Computed values

RPBE-D3//r2SCAN+rVV10 gives EtSH adsorbed on Si(100)-(2×1), with one Cl on each dimer atom (molecular adsorbate, areal density 0.85 nm⁻²) (remark: not checked against measurements) an adsorption energy, negative when adsorption is favourable of -0.25 eV.
RPBE-D3//r2SCAN+rVV10 gives Si2H6 adsorbed on amorphous HfO2 with 6.7 OH per nm² (coverage 0.84 per nm², intact) (remark: not checked against measurements; one small patch, and a learned potential made the glass) an adsorption energy, negative when adsorption is favourable of -0.62 eV.